Calculations on orthorhombic MgCaO2 (Pmmn, No. 59) with r²SCAN yield a shear modulus (VRH average) of 92.69 GPa, a VRH-averaged elastic modulus E of 226.7 GPa, a VRH Poisson's ratio of 0.223, a polycrystalline longitudinal sound velocity of 8.686 km/s and a polycrystalline shear wave velocity of 5.186 km/s.